Calculations on Bi$_{2}$Pt$_{3}$Se$_{2}$ in I2$_{1}$3 (r2SCAN structure) with HSE yield a mean Fermi velocity v$_{F}$ of 7.73 ×10⁵ m/s. With HSE, we obtain for AuScSi in P$\bar{6}$m2 (r2SCAN structure) a mean Fermi velocity v$_{F}$ of 5.72 ×10⁵ m/s. With r2SCAN + SOC, we obtain for RuTiP in P$\bar{6}$2m (r2SCAN structure) a mean Fermi velocity v$_{F}$ of 2.16 ×10⁵ m/s. With r²SCAN, we obtain for Sn$_{2}$Li$_{5}$ in R$\bar{3}$m (r2SCAN structure) a mean Fermi velocity v$_{F}$ of 9.07 ×10⁵ m/s. With HSE, we obtain for C15 Ni$_{2}$Sc (r2SCAN structure) a mean Fermi velocity v$_{F}$ of 4.95 ×10⁵ m/s. With r2SCAN + SOC, we obtain for Chevrel-phase Mo$_{6}$AgSe$_{8}$ (r2SCAN structure) a mean Fermi velocity v$_{F}$ of 1.48 ×10⁵ m/s. Calculations on HgY in Pm$\bar{3}$m (r2SCAN structure) with HSE yield a mean Fermi velocity v$_{F}$ of 7.31 ×10⁵ m/s. Calculations on La$_{2}$Li$_{2}$Si$_{3}$ in Cmcm (r2SCAN structure, axes a < c < b) with LAK yield a mean Fermi velocity v$_{F}$ of 4.31 ×10⁵ m/s. With r²SCAN, we obtain for Rh$_{3}$YC in Pm$\bar{3}$m (r2SCAN structure) a mean Fermi velocity v$_{F}$ of 5.65 ×10⁵ m/s. With HSE, we obtain for Pd2B in Pnnm (r2SCAN structure, axes c < a < b) a mean Fermi velocity v$_{F}$ of 9.92 ×10⁵ m/s. Calculations on Pt$_{3}$Y$_{5}$ in P6$_{3}$/mcm (r2SCAN structure) with HSE yield a mean Fermi velocity v$_{F}$ of 3.16 ×10⁵ m/s. With GGA-PBEsol, we obtain for D024 Ni$_{3}$Ti (r2SCAN structure) a mean Fermi velocity v$_{F}$ of 3.74 ×10⁵ m/s.